Calculated properties

At the HSE06 hybrid DFT level, CuRhF6 (R-3, no. 148) shows a calculated minimum vertical gap between the valence and conduction bands of 1.44 eV and a ρ of 5.00 g cm⁻³.

According to r2SCAN+rVV10, Ba(OH)2 (P21, no. 4) has a calculated minimum vertical gap between the valence and conduction bands of 5.25 eV.

According to HSE06 hybrid DFT, LiYZr2O6 (Pca21, no. 29) has a calculated minimum vertical gap between the valence and conduction bands of 6.08 eV.

At the HSE06 hybrid DFT level, RbPaF6 (Fm-3m, no. 225) shows a calculated minimum vertical gap between the valence and conduction bands of 7.02 eV.

According to PBE0, Na2Be(CO3)2 (C2) has a calculated minimum vertical gap between the valence and conduction bands of 7.31 eV and a ρ of 2.06 g cm⁻³.

At the r2SCAN meta-GGA level, SrCa2Hf3N6 (C2/m, no. 12) shows a calculated minimum vertical gap between the valence and conduction bands of 1.46 eV.

According to HSE06 hybrid DFT, Na3VO4 (P-43n, no. 218) has a calculated minimum vertical gap between the valence and conduction bands of 5.40 eV.

According to HSE06 hybrid DFT, NaBaSb (P-62m) has a calculated minimum vertical gap between the valence and conduction bands of 1.34 eV.

According to HSE06 hybrid DFT, PdSe2Br6 (P-1) has a calculated minimum vertical gap between the valence and conduction bands of 2.42 eV.

At the HSE06 hybrid DFT level, YOCl (I4/mmm, no. 139) shows a calculated minimum vertical gap between the valence and conduction bands of 6.20 eV.

At the r2SCAN+U level, Na3Mn2O5 (P-1) shows a calculated minimum vertical gap between the valence and conduction bands of 1.58 eV.

According to r2SCAN meta-GGA, GdHf2O5F (Imm2, no. 44) has a calculated minimum vertical gap between the valence and conduction bands of 4.74 eV.